First-principles data

scalar-relativistic r²SCAN gives the oxygen–copper neutral-atom pair in isolation (lowest electronic state found) a ΔE from the lowest to the next-lowest electronic configuration found at R = 0.5 Å of 0.77 eV, a ΔE from the lowest to the next-lowest electronic configuration found at R = 0.6 Å of 0.04 eV, a ΔE from the lowest to the next-lowest electronic configuration found at R = 0.7 Å of 0.46 eV, a ΔE from the lowest to the next-lowest electronic configuration found at R = 0.8 Å of 0.57 eV, a ΔE from the lowest to the next-lowest electronic configuration found at R = 0.9 Å of 0.41 eV and a ΔE from the lowest to the next-lowest electronic configuration found at R = 1 Å of 0.14 eV.

DFT-HSE06 predicts that substitutional sulfur on the molybdenum sublattice of an unsupported 2H-MoS₂ monolayer at 4% tensile biaxial strain has a charge state with the lowest formation energy at midgap EF of 0.00 e, a highest thermodynamically stable charge state of 0.00 e and a q_min (stable charge states) of -1 e.

PBEsol + a wind-force scattering model gives the migration of a lattice Mo atom into a neighboring V_Mo site in Al₈Mo₃ (C2/m) (3.63 Å jump with fractional vector 0, -1, 0, from the 4i Mo site to an equivalent one, cell with β = 101°) (remark: the same calculation in r2SCAN missed its lab check; the scattering model may not suit this case; may be far off, as the crystal has few carriers; the calculated sign isn't robust; its sign is often wrong in transition metals) an electron-wind coefficient K = Z*_wind ρ for current along the jump (negative for a push along the electron flow) of 464 μΩ-cm.

scalar-relativistic ωB97M-V gives the fluorine–chlorine neutral-atom pair in isolation (lowest electronic state found, relative to the separate atoms) (remark: not checked against measurements) a potential energy of interaction with the atoms 0.1 Å apart of 11322.4 eV, a potential energy of interaction with the atoms 0.125 Å apart of 7950.4 eV, a potential energy of interaction with the atoms 0.15 Å apart of 5870.6 eV, a potential energy of interaction with the atoms 0.2 Å apart of 3478.7 eV, a potential energy of interaction with the atoms 0.25 Å apart of 2192.6 eV and a potential energy of interaction with the atoms 0.3 Å apart of 1451.3 eV.

harmonic transition-state theory on RPBE//rev-vdW-DF2 predicts that the reaction MoCl5* → MoCl4* + Cl* on Mo(110) precovered with 3.6 C2H5 per nm² (1.12 nm² cell) (remark: the layer rearranges into a higher form than its reference, and a lower one may exist; it may split as it lands; only an estimate, as no saddle converged; may be too fast, as any rise to the separated fragments isn't counted; further bonds break past the saddle) has a 200 °C forward rate constant, log10(k/s⁻¹) of 9.2, a 300 °C forward rate constant, log10(k/s⁻¹) of 9.8 and a 400 °C forward rate constant, log10(k/s⁻¹) of 10.1.

LDA on r²SCAN+rVV10 geometries predicts that an interstitial O at the 180° domain wall on (010) in polar orthorhombic (Pca21) Hf0.5Zr0.5O2 (with the tetragonal pattern kept and the polar layers in register, cations ordered in planes that alternate along c, charge -2, defect at (0, 0, 0.5) of the non-polar parent's cell, one defect per 53 Å² of wall) (remark: not checked against measurements; the defect partly reverses its neighbours; the defect changes its form as the wall passes; a layer can be half reversed, so the wall's places are only nominal; the extra O can hold its layer partly reversed; the wall slides freely from some places; the wall is held partway through a step, so it depends on the defects' spacing; uncorrected for its images' field, which can attract the wall) has a trapping energy of the defect at the domain wall, positive if attractive of 0.042 eV.

DFT-r2SCAN predicts that F on O's site in amorphous In-Ga-Zn oxide (In:Ga:Zn = 2:2:1) (charge -1, as a fluoride ion, with two electrons trapped near it, with F bonded to Ga at 1.81 Å, In at 2.16 Å) (remark: a learned potential made the glass; in a larger cell the conduction band may take its electrons) has a highest local vibrational mode frequency of the defect (harmonic, frozen host) of 558 cm-1 and a q_Bader of that F of -0.80 e.

r²SCAN ΔSCF on r²SCAN+rVV10 geometries gives a surface Ru atom (bonded to 9 Ru, and to O of the adsorbate; 1.2 Å below the adsorbate-free surface's top heavy atom) beside intact adsorbed MeCHO on Ru(0001), with a quarter layer of O in hcp hollows (2×2) (coverage 0.99 per nm²) a Ru 3d5/2 BE (vs. EF, one-point calibration to experiment) of 279.75 eV, a Ru 3d5/2 core-level shift with respect to the substrate line of -0.25 eV, a Ru 3d5/2 XPS shift due to initial-state effects, measured from the substrate's own peak of -0.22 eV and a core-hole screening contribution to the Ru 3d5/2 BE shift relative to the substrate signal of -0.03 eV.